Simulation summary

Ag1 Cu3 O2 (space group R-3m), (0001) facet | r2SCAN+U | IP: 5.5 eV
Pd7Ga2O10 (space group C2/m) | Meep, on r2SCAN | WGP extinction ratio at λ = 193 nm: 30.2 dB | TM transmittance of the wire grid at 193 nm: 27 %
Ca5 O24 Pb3 Zr8 (space group R3) | DFT-HSE06 | calculated bandgap: 4.7 eV
Cd1 Cu2 Ge1 S2 Te2 (space group C2) | DFT-r2SCAN | magnetization M: 0.0 μB per atom